We ran optB86b-vdW on LiSnN (P6₃mc) and found that its formation energy is -0.29 eV/atom.
When SrGeF6 (R-3m) is calculated with r²SCAN, the density is 4.59 g/cm³, the energy above competing phases is -161 meV/atom and the cohesive energy is 4.70 eV/atom.
When LaGaAl (P6̄m2) is calculated with LDA, the magnetic moment is 0.00 μB/atom.
When Ba₂BiI (R3̄m) is calculated with r²SCAN+rVV10, the density is 5.50 g/cm³, the energy above competing phases is -15 meV/atom and the cohesive energy is 3.70 eV/atom.
We ran r²SCAN on USb₂O₆ (C2/m) and found that its electronic permittivity is 5.26.
When elpasolite-type (NH₄)₂NaGaF₆ is calculated with HSE06, the theoretical band gap is 8.44 eV.
We ran PBEsol on Ti₂TcB₂ (P4/mbm) and found that its phonon-limited resistivity at 300 K along the best direction is 4.99 μΩ cm, its ratio of the highest to the lowest resistivity by direction is 3.68, its phonon-limited resistivity at 77 K by Ziman's formula is 0.45 μΩ cm, its rise of the phonon-limited resistivity with temperature at 300 K is 0.464 % per K, its Drude lifetime of the electrons at 300 K is 32.0 fs and its plasma energy in PBEsol is 3.97 eV.
We ran r²SCAN on Sm₂OSeF₂ (P6₃/m) (remark: 4f moments left out) and found that its magnetic moment is 0.00 μB/atom.
When Rb3Ta2AsS11 (Cc) is calculated with DD-r²SCANH with spin-orbit coupling, the excess of the least direct gap over the band gap by DD-r2SCANH is 0.08 eV.
We ran GW (G0W0@r²SCAN) on Cs₂MgGeSe₄ (I4̄2m) and found that its theoretical band gap is 3.85 eV.
We ran r²SCAN on CrFeAs4 (P2/m) and found that its density is 6.86 g/cm³, its energy above competing phases is 28 meV/atom, its cohesive energy is 3.45 eV/atom and its states at Fermi level is 0.36 per eV per atom.
We ran HSE06 on NaPb₂SbTe₄ (C2/m) and found that its theoretical least direct gap is 1.05 eV.
When CdHTeF (P6₃) is calculated with r²SCAN, the magnetic moment is 0.00 μB/atom.
When SrZnOTe (R3m) is calculated with r²SCAN, the formation energy is -1.83 eV/atom.
When SrPt₂Ga₂ (I4/mmm) is calculated with r²SCAN, for the best-conducting or the mean polarisation (remark: above a zero of ε1 at 4.91 eV that is too damped to count), the energy of the lowest plasmon for the best-conducting or the mean polarisation is 12.96 eV.
We ran r²SCAN with independent particles and HSE06's gap, at 589 nm on HfZrO₂Se₂ (P4mm) and found that its birefringence at 589 nm, if that lies below the direct gap is 0.496 and its refractive index at 589 nm, if that lies below the direct gap is 2.95.